With RPBE on r2SCAN geometries, we obtain for the recoil ejection of O from the surface of bare wurtzite ZnO(10-10) (kick along the outward normal to the O atom, which has 4 O-Zn bonds to the surface and lies 0.99 Å below the highest atom, 1.34 nm² cell at 0 K) (remark: not checked against measurements) a frozen-geometry removal energy E_rem of neutral O of 5.91 eV.

Calculations on the recoil ejection of Br from the surface of initially bare Cu(110), then modified (added Br: 11.2 per nm²) (kick along the outward normal to the Br atom, which has 4 Br-Cu bonds to the surface and lies 2.79 Å below the highest atom, 0.72 nm² cell at 0 K) with r²SCAN (remark: this method missed its lab check on differences between elements' cohesive energies) yield a frozen-geometry removal energy E_rem of neutral Br of 3.37 eV.